Calculated properties

According to r2SCAN+rVV10, the (102) HfS3Sn surface in Pnma, orthorhombic has a γ_surf of 0.3 J/m².
According to r2SCAN+rVV10, InSbTe4 in C2/m, monoclinic has an atomic volume of 31 Å³/atom.
According to r2SCAN+rVV10, S4Sn2Ti in Pbam, orthorhombic has a shear modulus of 18 GPa and a Young's modulus of elasticity of 43 GPa.
According to r²SCAN, the (113) CuSc2Si3 surface in Fmmm, orthorhombic has a γ_surf of 1.3 J/m².
At the r2SCAN+rVV10 level, 1T-CrTe2 in P-3m1 shows an equilibrium crystal shape (ECS) elongation of 1, a flatness of the crystal's equilibrium form of 2.32, an area fraction of the dominant facet family in the Wulff shape of 42 %, a ⟨γ⟩_Wulff of 0.49 J/m², a ΔEf (5 nm particle) of -0.253 eV per atom and a Wulff shape sphericity Ψ of 0.85.
At the HSE06 level, AsRuTe in P2_1/c, monoclinic shows a HSE06 hole complexity factor of 1.1, a hole mass mh along the lowest-mass direction with the HSE06 hybrid functional of 0.54 m_e, a HSE06-calculated hole mass mh along the highest-mass direction of 1.04 m_e, a minimum vertical separation between the two highest valence bands near the VBM (HSE06) of 0.01 eV, an assured hole Fermi surface complexity factor (HSE06) of 1.0 and an assured hole DOS mass mdh calculated with the HSE06 hybrid functional of 0.69 m_e.
According to r2SCAN+rVV10, the (010) BiP5 surface in Cmc2_1, orthorhombic has a γ_surf of 0.2 J/m².
According to r²SCAN, hexagonal GaMnNi has a computed bandgap of 0.0 eV.
At the r2SCAN+rVV10 level, ordered MgTe0.5Se0.5 in R3m, rhombohedral shows a calculated density of 3.58 g cm⁻³, a decomposition energy ΔEd (compound minus competing phases) of 38 meV atom⁻¹ and a cohesive energy of the solid of 3.42 eV per atom.
According to r2SCAN+rVV10, gallium(II) telluride (GaTe) in I4/mcm, tetragonal has a ΔHf of -0.2 eV per atom. In the lab, GaTe (C2/m) shows a formation enthalpy of -78.8 kJ/mol (298 K, calorimetry).
According to HSE06, O11Se2V2 in P2_1/c, monoclinic has a computed smallest direct band-gap energy Eg,dir of 3.99 eV and a computed energy gap including spin-orbit interaction of 3.99 eV.
According to r2SCAN+rVV10, La2N in R-3m, rhombohedral has an atomic volume of 26 Å³/atom.